## cubic SrTiO3 in Pm-3m, +0.5% uniaxial strain along [001]
rigid-ion Morse (force field) results
total energy per atom referenced to zero strain: 0.159 meV per atom
applied uniaxial stress (σ > 0 for tension): 0.839 GPa

## Sc3In2AlN6 in C2/m, -1.5% biaxial strain in the (001) plane
PET-OMat-S (machine-learned potential) results
total energy per atom referenced to zero strain: 6.741 meV per atom
mean in-plane stress σ∥ (positive = tensile): -6.298 GPa

## intermetallic Ag3Cu3Sn2 in Pmm2, biaxially strained by +1.5% in the (100) plane, cell otherwise fixed
DFT (r2SCAN) results
remark: doubtful
total energy per atom referenced to zero strain: 4.279 meV per atom

## intermetallic LiLaAg2 in P4/mmm, uniaxial [110] strain of +0.8%
PET-OMAD-S (machine-learned potential) results
total energy per atom referenced to zero strain: 0.077 meV per atom
applied uniaxial stress (σ > 0 for tension): 0.136 GPa